According to DFT-r2SCAN, hexagonal HfCuSn in P63mc has a volume of 18 Å³ per atom.

According to Boltzmann equation in r²SCAN, with P's mass set to 204.4, zinc-blende TlP (temperature: 300, mass of: P, mass: 204.4) (remark: without scattering by electrons; metallic, and in good metals electrons carry most of the heat; the lattice part leaves out scattering by electrons, so may be too high) has a mean lattice thermal conductivity at 300 K by the Boltzmann equation in r2SCAN, with one element's mass changed of 9.48 W/(m K), a lattice thermal conductivity in its best direction at 300 K by the Boltzmann equation in r2SCAN, with one element's mass changed of 9.48 W/(m K), a lattice thermal conductivity in its worst direction at 300 K by the Boltzmann equation in r2SCAN, with one element's mass changed of 9.48 W/(m K), a ratio of the best direction's lattice thermal conductivity to the worst's at 300 K by the Boltzmann equation in r2SCAN, with one element's mass changed of 1.00, a mean lattice thermal conductivity with one isotope of each element at 300 K by the Boltzmann equation in r2SCAN, with one element's mass changed of 9.50 W/(m K) and a lattice thermal conductivity along a at 300 K by the Boltzmann equation in r2SCAN, with one element's mass changed of 9.48 W/(m K).